We ran r2SCAN + SOC on SnMnCu2Se3S (space group Cm, #8) and found that its magnetocrystalline anisotropy constant is 0.10 MJ/m³ and its E_MAE is 0.12 meV per magnetic atom. When CsRbSnTeS2 (space group C2/m) is calculated with r2SCAN+rVV10, the Bader volume averaged over Cs sites is 40.4 Å³, the Bader volume averaged over Rb sites is 29.9 Å³, the Bader volume averaged over Sn sites is 21.0 Å³, the Bader volume averaged over Te sites is 54.5 Å³ and the Bader volume averaged over S sites is 38.2 Å³.